crystal & space group & system & functional & remark & result \\
\hline
cubic Mn2IrAl (110) & F-43m & t_film = 8.3 Å & PBEsol+DMFT & - & largest local d moment surviving at long times in the paramagnet 3.956 μ_B; highest instantaneous on-site magnetic moment of the d electrons 4.048 μ_B \\
Ru4Co & - & (0001)-oriented film, ~11 Å thick ({111} of the parent cubic lattice), outermost Ru replaced by Fe & PBEsol+DMFT & - & largest local d moment surviving at long times in the paramagnet 2.099 μ_B; highest instantaneous on-site magnetic moment of the d electrons 2.583 μ_B \\
RuIrCo & I4mm & - & PBEsol+DMFT & - & largest local d moment surviving at long times in the paramagnet 0.501 μ_B; highest instantaneous on-site magnetic moment of the d electrons 1.591 μ_B \\
trigonal BaVRuO6 (11-20) & P312 & t_film = 7.7 Å & PBEsol+DMFT & not the ground state & largest local d moment surviving at long times in the paramagnet 1.715 μ_B; highest instantaneous on-site magnetic moment of the d electrons 2.106 μ_B \\
ScMo2Al4 & I4/mmm & - & PBEsol+DMFT & - & largest local d moment surviving at long times in the paramagnet 0.123 μ_B; highest instantaneous on-site magnetic moment of the d electrons 1.741 μ_B; m*/m_band 1.093 \\
Ti7FeIn4N4 & C2/m & close pair & PBEsol+DMFT & - & largest local d moment surviving at long times in the paramagnet 2.174 μ_B; highest instantaneous on-site magnetic moment of the d electrons 2.562 μ_B \\
YFe6Ga6 & Immm & - & PBEsol+DMFT & - & largest local d moment surviving at long times in the paramagnet 1.446 μ_B; highest instantaneous on-site magnetic moment of the d electrons 2.155 μ_B \\
rhombohedral TiGaF6 & R-3 & Sn_Ti defect, site fraction 1/4 & PBEsol+DMFT & - & largest local d moment surviving at long times in the paramagnet 0.978 μ_B; highest instantaneous on-site magnetic moment of the d electrons 1.244 μ_B \\
Fe2Pt2PdNi2 & C2/m & (100) surface, 8.1 Å film & PBEsol+DMFT & - & largest local d moment surviving at long times in the paramagnet 2.934 μ_B; highest instantaneous on-site magnetic moment of the d electrons 3.041 μ_B \\
CuAl2-type Ta2Ni & - & Ga_Ni defect, site fraction 1/8 & PBEsol+DMFT & - & largest local d moment surviving at long times in the paramagnet 0.053 μ_B; highest instantaneous on-site magnetic moment of the d electrons 1.088 μ_B \\
CuMnRhSe4 & Imma & - & PBEsol+DMFT & not the ground state & largest local d moment surviving at long times in the paramagnet 3.408 μ_B; highest instantaneous on-site magnetic moment of the d electrons 3.614 μ_B \\
tetragonal FeCoPd4 (110) & P4/mmm & t_film = 7.6 Å & PBEsol+DMFT & - & largest local d moment surviving at long times in the paramagnet 3.063 μ_B; highest instantaneous on-site magnetic moment of the d electrons 3.159 μ_B \\
NiCu3Al2 & P3m1 & Zn substituting for Al (site 1 of 4), 8.33% Zn & PBEsol+DMFT & - & largest local d moment surviving at long times in the paramagnet 0.249 μ_B; highest instantaneous on-site magnetic moment of the d electrons 0.997 μ_B \\
Ti3FeS6 & P-31c & - & PBEsol+DMFT & - & largest local d moment surviving at long times in the paramagnet 3.008 μ_B; highest instantaneous on-site magnetic moment of the d electrons 3.141 μ_B \\
rhombohedral V3AgS6 & R-3 & - & PBEsol+DMFT & - & largest local d moment surviving at long times in the paramagnet 0.412 μ_B; highest instantaneous on-site magnetic moment of the d electrons 1.866 μ_B; m*/m_band 1.418 \\
orthorhombic Fe4CoB2Si & Fmmm & P_B defect, site fraction 1/8 & PBEsol+DMFT & - & largest local d moment surviving at long times in the paramagnet 1.072 μ_B; highest instantaneous on-site magnetic moment of the d electrons 1.984 μ_B \\
RbTiSe2 & - & (001)-oriented film, ~8 Å thick, indexed on the ordered crystal's axes, outermost Se replaced by Te & PBEsol+DMFT & - & largest local d moment surviving at long times in the paramagnet 1.158 μ_B; highest instantaneous on-site magnetic moment of the d electrons 1.758 μ_B \\
orthorhombic CaFeO3 (100) & - & t_film = 7.9 Å & PBEsol+DMFT & - & largest local d moment surviving at long times in the paramagnet 3.805 μ_B; highest instantaneous on-site magnetic moment of the d electrons 3.954 μ_B \\
tetragonal CoPd2Al3 (110) & P4/mmm & t_film = 8.2 Å & PBEsol+DMFT & - & largest local d moment surviving at long times in the paramagnet 0.589 μ_B; highest instantaneous on-site magnetic moment of the d electrons 1.433 μ_B; m*/m_band 1.621 \\
trigonal Co2PtCu4Al3 & P3m1 & - & PBEsol+DMFT & - & largest local d moment surviving at long times in the paramagnet 0.938 μ_B; highest instantaneous on-site magnetic moment of the d electrons 1.556 μ_B \\
MnS2 & Pm & neutral H interstitial, 24-atom cell & PBEsol+DMFT & - & largest local d moment surviving at long times in the paramagnet 2.808 μ_B; highest instantaneous on-site magnetic moment of the d electrons 3.107 μ_B \\
cubic Mn4Ir7Ge6 & Im-3m & - & PBEsol+DMFT & not the ground state & largest local d moment surviving at long times in the paramagnet 3.830 μ_B; highest instantaneous on-site magnetic moment of the d electrons 3.944 μ_B \\
cubic PtNiC6N6 & Fm-3m & C_N[0] defect, 28-atom supercell & PBEsol+DMFT & - & largest local d moment surviving at long times in the paramagnet 1.748 μ_B; highest instantaneous on-site magnetic moment of the d electrons 1.831 μ_B \\
V5Si3 & P63/mcm & Fe substituting for V (8-fold site), 1 in 20 & PBEsol+DMFT & - & largest local d moment surviving at long times in the paramagnet 0.525 μ_B; highest instantaneous on-site magnetic moment of the d electrons 1.974 μ_B \\